First-principles data

Compound; Case; Theory; Remark; net Ir deposition per ALD cycle at 100 °C [atoms/nm²]; net Ir deposition per ALD cycle at 300 °C [atoms/nm²]
Ir thermal ALD on Ir(111) with Ir(C2H4)2(acac) as precursor and SiH(CH3)3 as co-reactant; doses: 10 Pa for 2 s then 100 Pa for 10 s, with 5 s purges, acac: acetylacetonate; a mean-field microkinetic model on r2SCAN+rVV10//rev-vdW-DF2 (worse than guessing on published processes); "this model missed its lab check; the model has no sink for the precursor's carbon, so any that stays limits growth; no growth of Ir, with solid C favoured; that may be false, as this functional puts deposition too far uphill; not yet steady"; 0.00; 0.031